Mo2BeB in Amm2, (111) surface by the study of adsorption in HSE06+D4 (starting from r²SCAN's structures) (remark: on one of two sides that nearly tie) -> CO adsorption energy (HSE06+D4) -2.23 eV
ordered Mg0.5Hg0.5Te in I-42d, (110)-oriented surface, slab: large by the study of adsorption in HSE06+D4 (starting from r²SCAN+rVV10's structures) -> CO adsorption energy (HSE06+D4) -0.50 eV
Ag2In2SeS3 in C2, (101) surface by the study of adsorption in HSE06+D4 (starting from r²SCAN+rVV10's structures) -> CO adsorption energy (HSE06+D4) -0.33 eV
LiNiNbO4 in P4322, (110) surface by the study of adsorption in HSE06+D4 (starting from r²SCAN's structures) -> CO adsorption energy (HSE06+D4) -0.52 eV, H2O adsorption energy (HSE06+D4) -0.80 eV, ΔE_ad(CO) − ΔE_ad(H2O) from D4-corrected HSE06 0.28 eV
CaSb10O10S6 in C2/c, (001) surface by the study of adsorption in HSE06+D4 (starting from r²SCAN's structures) -> CO adsorption energy (HSE06+D4) -0.37 eV
HfGeO4 in I41/a, (001) surface by the study of adsorption in HSE06+D4 (starting from r²SCAN's structures) -> CO adsorption energy (HSE06+D4) -0.39 eV
pyrite-type zinc diselenide, (210)-oriented surface by the study of adsorption in HSE06+D4 (starting from r²SCAN's structures) -> CO adsorption energy (HSE06+D4) -0.48 eV
ScHfSi2 in Amm2, (001)-oriented surface by the study of adsorption in HSE06+D4 (starting from r²SCAN's structures) -> CO adsorption energy (HSE06+D4) -2.04 eV